Computed values

With HSEsol, we obtain for a (110) slab of tetragonal RhAl8 (I4/mmm) (11.9 Å slab) an electronic DOS in a window of about ±0.2 eV centered on the Fermi energy of 0.441 states/eV per atom.
Calculations on a slab model of the (0001) surface of MoRu2 (ca. 13 Å thick) with DFT (r2SCAN) yield an electronic DOS in a window of about ±0.2 eV centered on the Fermi energy of 0.951 states/eV per atom.
Calculations on the (11-20) surface of Co6PdNi (P3m1) (6.3 Å film) with DFT (r2SCAN) yield an electronic DOS in a window of about ±0.2 eV centered on the Fermi energy of 0.814 states/eV per atom, a spin polarization around the Fermi energy of -66.44 % and a largest local magnetic moment (spin contribution) of 2.197 μB.
Calculations on a slab model of the (10-10) surface of Ca2RhZn3 (~9 Å thick, indexed on the ordered crystal's axes, outermost Ca replaced by Ba) with hybrid DFT (HSE06) yield an electronic DOS in a window of about ±0.2 eV centered on the Fermi energy of 0.479 states/eV per atom.
Calculations on a slab model of the (100) surface of Zr2Co2Sn (~11 Å thick, indexed on the ordered crystal's axes, outermost Co replaced by Fe) with hybrid DFT (HSE06) yield an electronic DOS in a window of about ±0.2 eV centered on the Fermi energy of 0.342 states/eV per atom, a spin polarization around the Fermi energy of 46.11 % and a largest local magnetic moment (spin contribution) of 3.063 μB.
Calculations on the (110) surface of GdCu2In (Fm-3m) (9.3 Å film) with DFT (LDA) yield an electronic DOS in a window of about ±0.2 eV centered on the Fermi energy of 0.799 states/eV per atom, a spin polarization around the Fermi energy of -25.50 % and a largest local magnetic moment (spin contribution) of 6.934 μB.
With hybrid DFT (HSE06), we obtain for the (001) surface of DyNiIn2 (Cmcm) (3.7 Å film) an electronic DOS in a window of about ±0.2 eV centered on the Fermi energy of 0.768 states/eV per atom, a spin polarization around the Fermi energy of 16.12 % and a largest local magnetic moment (spin contribution) of 5.069 μB.
Calculations on a slab model of the (11-20) surface of Zr3C (approximately 8 Å thick, with Hf on the outermost Zr sites) with DFT (PBEsol) yield an electronic DOS in a window of about ±0.2 eV centered on the Fermi energy of 1.089 states/eV per atom.
Calculations on a (001) slab of orthorhombic Sr2Au (Pnnm) (6.7 Å slab) with BLYP yield an electronic DOS in a window of about ±0.2 eV centered on the Fermi energy of 0.726 states/eV per atom.
With HSE12s, we obtain for Co2Ag2Cu (C2/m) an electronic DOS in a window of about ±0.2 eV centered on the Fermi energy of 0.300 states/eV per atom, a spin polarization around the Fermi energy of -30.92 % and a largest local magnetic moment (spin contribution) of 2.366 μB.
With DFT (LDA), we obtain for a (100) slab of orthorhombic BaSr2Pd2 (Cmc21) (8.9 Å slab) an electronic DOS in a window of about ±0.2 eV centered on the Fermi energy of 0.431 states/eV per atom.
With DFT (PBEsol), we obtain for the (100) surface of Mg6AuGa (I4/mmm) (4.9 Å film) (remark: doubtful) an electronic DOS in a window of about ±0.2 eV centered on the Fermi energy of 0.416 states/eV per atom.